Computed values

r2SCAN, for the best-conducting or the mean polarisation gives Sc2B (space group R-3m) (remark: above a zero of ε1 at 0.95 eV that is too damped to count) a lowest plasmon energy (best-conducting or mean polarization) of 15.67 eV. r2SCAN+rVV10, for the best-conducting or the mean polarisation predicts that KSc2Cu3P4 (space group P3m1) (remark: above a zero of ε1 at 1.48 eV that is too damped to count) has a lowest plasmon energy (best-conducting or mean polarization) of 15.86 eV. PBEsol, for the best-conducting or the mean polarisation predicts that HfCo3B2 (space group P6/mmm) (wavelength: 633, thickness: 10) (remark: above a zero of ε1 at 3.67 eV that is too damped to count) has a lowest plasmon energy (best-conducting or mean polarization) of 15.48 eV. PBEsol, for the best-conducting or the mean polarisation gives ScBC (space group P-6m2) (wavelength: 633, thickness: 10) a lowest plasmon energy (best-conducting or mean polarization) of 20.61 eV. r2SCAN+rVV10, for the best-conducting or the mean polarisation gives HfGeS (space group P4/nmm) (remark: above a zero of ε1 at 1.18 eV that is too damped to count) a lowest plasmon energy (best-conducting or mean polarization) of 20.51 eV. r2SCAN, for the best-conducting or the mean polarisation gives BaPd2InSn (space group P4/nmm) a lowest plasmon energy (best-conducting or mean polarization) of 10.87 eV. r2SCAN, for the best-conducting or the mean polarisation predicts that D023 ZrAl3 (space group I4/mmm) has a lowest plasmon energy (best-conducting or mean polarization) of 16.47 eV. r2SCAN+rVV10, for the best-conducting or the mean polarisation gives Zr4CoP (space group P4/mcc) a lowest plasmon energy (best-conducting or mean polarization) of 17.73 eV. PBEsol, for the best-conducting or the mean polarisation gives YNiSi (space group I4_1md) (wavelength: 633, thickness: 10) (remark: above a zero of ε1 at 2.85 eV that is too damped to count) a lowest plasmon energy (best-conducting or mean polarization) of 14.93 eV. r2SCAN, for the best-conducting or the mean polarisation predicts that cubic Laves phase SrPd2 (space group Fd-3m) (remark: above a zero of ε1 at 0.40 eV that is too damped to count) has a lowest plasmon energy (best-conducting or mean polarization) of 8.02 eV. PBE, for the best-conducting or the mean polarisation predicts that YAl4B (space group P6/mmm) (wavelength: 250, thickness: 10) has a lowest plasmon energy (best-conducting or mean polarization) of 15.10 eV. PBEsol, for the best-conducting or the mean polarisation gives CaPd3Si2 (space group P6/mmm) (wavelength: 633, thickness: 10) a lowest plasmon energy (best-conducting or mean polarization) of 17.10 eV. r2SCAN, for the best-conducting or the mean polarisation predicts that YScSe2 (space group R-3m) has a lowest plasmon energy (best-conducting or mean polarization) of 2.69 eV. r2SCAN, for the best-conducting or the mean polarisation predicts that LiNiB (space group Cmcm) (remark: above a zero of ε1 at 2.80 eV that is too damped to count) has a lowest plasmon energy (best-conducting or mean polarization) of 11.17 eV. PBEsol, for the best-conducting or the mean polarisation gives SrZnSb2 (space group P4/nmm) (wavelength: 555, thickness: 10) (remark: above a zero of ε1 at 1.54 eV that is too damped to count) a lowest plasmon energy (best-conducting or mean polarization) of 13.24 eV. r2SCAN+rVV10, for the best-conducting or the mean polarisation predicts that Li2Bi (space group Cmcm) has a lowest plasmon energy (best-conducting or mean polarization) of 12.59 eV.